First-principles data

Formula; Symmetry; System; Theory; Surface energy [J/m2]
PtNiGe2; Pmc21; (010) surface, 6.0 Å film; DFT (PBEsol); 1.87